interstitial F at the coincidence interface of Al-terminated θ-CuAl2(001) with Ti(0001), most stable site, one solute atom per 1.08 nm², matched at 3:15 surface cells, rotated by 15°, Ti strained by 0.1% and -3.6%; DFT (r2SCAN) (remark: an idealized interface, with no sites tried inside the Ti; the partner has distorted; the host has moments that may be an artifact; the interface was relaxed in a higher electronic state); nearest Ti neighbour distance from the F solute: 1.97 Å; Hirshfeld magnetic moment of the fluorine solute: 0.01 μ_B; site volume of the F solute from Voronoi tessellation: 13.3 Å3